| formula | symmetry | case | theory | result |
|---|---|---|---|---|
| BaSrCa2O2Te2 | P3m1 | +2.4% biaxial strain in the (0001) plane | GGA-PBEsol | total energy per atom referenced to zero strain 5.220 meV per atom; average in-plane stress (σ<sub>xx</sub> + σ<sub>yy</sub>)/2 (tensile > 0) 1.177 GPa |
| YGaAl<sub>2</sub>N<sub>4</sub> | Pmm2, orthorhombic | uniaxial strain ∥ [010]: +1.2% | GGA-PBEsol | total energy per atom referenced to zero strain 0.622 meV per atom; σ (uniaxial, tension positive) 1.339 GPa |
| CoNiCuAl<sub>3</sub> | P3m1, trigonal | (11-20)-plane biaxial strain: +1.6% | SevenNet-0 (machine-learned potential) | total energy per atom referenced to zero strain 3.492 meV per atom; average in-plane stress (σ<sub>xx</sub> + σ<sub>yy</sub>)/2 (tensile > 0) 2.790 GPa |
| InAl<sub>4</sub>As<sub>2</sub>Sb<sub>3</sub> | Cm, monoclinic | ε = +2% along [010], all other strain components zero | r²SCAN | total energy per atom referenced to zero strain 3.679 meV per atom; σ (uniaxial, tension positive) 2.099 GPa |
| pyrochlore Lu<sub>2</sub>Ti<sub>2</sub>O<sub>7</sub> | Fd-3m, cubic | (001)-plane biaxial strain: +0.5% | GGA-PBEsol | total energy per atom referenced to zero strain 0.703 meV per atom; average in-plane stress (σ<sub>xx</sub> + σ<sub>yy</sub>)/2 (tensile > 0) 1.991 GPa |
| Ba<sub>3</sub>In<sub>2</sub>O<sub>6</sub> | I4/mmm, tetragonal | under +3% shear between [110] and [001] | GGA-PBEsol | total energy per atom referenced to zero strain 1.851 meV per atom; tangential stress 1.160 GPa |
| stannite Cu<sub>2</sub>ZnGeSe<sub>4</sub> | - | ε = -3.6% along [100], all other strain components zero | r²SCAN | total energy per atom referenced to zero strain 8.436 meV per atom; σ (uniaxial, tension positive) -3.524 GPa |
| MgBiO<sub>3</sub> | R-3, rhombohedral | (10-10)-plane biaxial strain: -2% | r2SCAN+D4 | total energy per atom referenced to zero strain 8.389 meV per atom; average in-plane stress (σ<sub>xx</sub> + σ<sub>yy</sub>)/2 (tensile > 0) -5.084 GPa |
| Ga<sub>4</sub>BAs<sub>5</sub> | R3m, rhombohedral | ε = +1% along [11-20], all other strain components zero | GGA-PBEsol | total energy per atom referenced to zero strain 0.835 meV per atom; σ (uniaxial, tension positive) 1.293 GPa |
| L12 Pt<sub>3</sub>Sn | - | +2% biaxial strain parallel to (001), zero out-of-plane strain | PET-OMat-S (machine-learned potential) | total energy per atom referenced to zero strain 16.24 meV per atom; average in-plane stress (σ<sub>xx</sub> + σ<sub>yy</sub>)/2 (tensile > 0) 7.227 GPa |
| Y<sub>3</sub>GaSe<sub>2</sub> | Immm, orthorhombic | (001)-plane biaxial strain: +1% | PET-OMAD-S (machine-learned potential) | total energy per atom referenced to zero strain 1.609 meV per atom; average in-plane stress (σ<sub>xx</sub> + σ<sub>yy</sub>)/2 (tensile > 0) 1.109 GPa |
| MgSe | P4<sub>2</sub>/mnm, tetragonal | (100)-plane biaxial strain: -0.8% | r2SCAN+D3(BJ) | total energy per atom referenced to zero strain -0.026 meV per atom; average in-plane stress (σ<sub>xx</sub> + σ<sub>yy</sub>)/2 (tensile > 0) -0.016 GPa |
| cinnabar (HgS) | P3<sub>2</sub>21, trigonal | (11-20)-plane biaxial strain: -1.6% | r2SCAN+D4+SOC | total energy per atom referenced to zero strain 1.917 meV per atom; average in-plane stress (σ<sub>xx</sub> + σ<sub>yy</sub>)/2 (tensile > 0) -0.809 GPa |
| cubic CdS | F-43m, cubic | uniaxial strain ∥ [110]: -2% | PET-OMAD-S (machine-learned potential) | total energy per atom referenced to zero strain 1.492 meV per atom; σ (uniaxial, tension positive) -0.968 GPa |
| ZrIrSb | F-43m, cubic | (001)-plane biaxial strain: -1.2% | PET-OMat-S+D3(BJ) (machine-learned potential) | total energy per atom referenced to zero strain 4.854 meV per atom; average in-plane stress (σ<sub>xx</sub> + σ<sub>yy</sub>)/2 (tensile > 0) -3.140 GPa |
| PtMn | P4/mmm, tetragonal | uniaxial strain ∥ [001]: -0.8% | HSE | total energy per atom referenced to zero strain 0.434 meV per atom; σ (uniaxial, tension positive) -0.771 GPa |